DFT results

DFT (PBEsol) predicts that HfAuIn in P-6m2 has an elastic-constant Debye temperature TD of 248.0 K.
CHGNet 0.3.0 (machine-learned potential) gives NaLi2MoO3F3 in R3 an elastic-constant Debye temperature TD of 343.2 K.
HSEsol gives NbNi3 in P63/mmc an elastic-constant Debye temperature TD of 494.9 K.
DFT (PBEsol) predicts that TiV5 in P2/m has an elastic-constant Debye temperature TD of 323.1 K.
PET-OMAD-S (machine-learned potential) gives Sr2YAgSe4 in P2/m an elastic-constant Debye temperature TD of 231.2 K.
DFT (PBEsol) gives Ba3Al2Ge2 in Immm an elastic-constant Debye temperature TD of 225.4 K.
DFT (PBEsol) gives Mg5BeNiO8 in Immm an elastic-constant Debye temperature TD of 806.0 K.
DFT (PBEsol) predicts that LiH3Si2O6 in Fdd2 has an elastic-constant Debye temperature TD of 540.7 K.